Computed values

PbZnSe2 in I-42d was studied in PBEsol (remark: doubtful: the cell is unstable against strain in DFT), where its elastic constant C11 equals 106.1 GPa, its elastic constant C12 equals 60.39 GPa, its elastic constant C13 equals 35.20 GPa, its elastic constant C33 equals 25.39 GPa and its elastic constant C44 equals 8.05 GPa.